First-principles data

MS1 predicts that the Ir-Rh-Cu compound Ir2RhCu (P4mm) has a density of states N(E) averaged over approximately EF ± 0.2 eV of 0.680 states/eV per atom and a ⟨vF⟩ of 5.115 10⁵ m/s.
TM gives Sc6TaO12 (scandium tantalum oxide) (R-3) a heat of formation of -3.37 eV/atom.